Computed values

BaGdF5 [#15] by GGA-PBE -> calculated minimum vertical gap between the valence and conduction bands 4.87 eV